MgRh2Zn (Fm-3m); DFT (r2SCAN); interband part of Im ε(ω) at a photon energy of 0.5 eV 31; interband part of Im ε(ω) at a photon energy of 0.75 eV 20; interband part of Im ε(ω) at a photon energy of 1 eV 13; interband part of Im ε(ω) at a photon energy of 1.25 eV 14; interband part of Im ε(ω) at a photon energy of 1.5 eV 8.6; interband part of Im ε(ω) at a photon energy of 2 eV 8.8
Bi2Al4O9 (Pbam); DFT (r2SCAN); r2SCAN band gap before spin-orbit correction 3.31 eV
Fr2NaMoCl6 (Fm-3m); r²SCAN+U+rVV10; electron effective mass mn* (density of states) 1.1 m0; effective conduction band density of states (300 K) 3.1e+19 cm⁻³; energy distance to the next-lowest conduction band with the same spin orientation 0.23 eV; effective hole mass 3.3 m0; mdh* 4.1 m0; hole effective density of states (Nv) at 300 K 2.1e+20 cm⁻³
LiPt2 (Fd-3m); DFT (r2SCAN); volume-specific absorption cross-section σ_abs/V of a small sphere in H₂O (400–700 nm) 14 μm²/μm³; volume-specific absorption cross-section σ_abs/V of a small sphere in H₂O (700–1350 nm) 3.3 μm²/μm³